Formula & Symmetry & System & Functional & Remark & Substitution energy E_sub [eV] \\
\hline
rhombohedral Mn5Al8 & - & Sb_{Al} defect (next to 7 Al and 5 Mn), 1/16 substitution & DFT-r2SCAN & - & 1.0 \\
ordered Cs0.75Na0.25Pb & P2_1/m, #11 & Sb_{Pb} defect (5-fold site), 1/16 substitution & MACE-MPA-0 (machine-learned potential) & - & -0.2 \\
rhenium dioxytrifluoride & P2_1/c, #14 & Mo_{Re} defect, 1/8 substitution & r2SCAN+rVV10 & doubtful & 0.5 \\
NbPd14Ag & P4/mmm, #123 & Zn_{Pd} defect (site 1 of 5), 1/28 substitution & DFT-PBEsol & - & -1.2 \\